Calculated properties

orthorhombic LiCo₂AlO₄ (Pmn2₁)
functional: r2SCAN+U
net magnetic moment μ: 0.00 μ_B/atom

rhombohedral GeSbTe (R3̄m)
functional: rev-vdW-DF2
net magnetic moment μ: 0.00 μ_B/atom

tetragonal Ag₃In₃Te₄I₄ (P4̄)
functional: r2SCAN+rVV10
net magnetic moment μ: 0.00 μ_B/atom

orthorhombic K₂NaCl₃ (Cmmm)
functional: r2SCAN
net magnetic moment μ: 0.00 μ_B/atom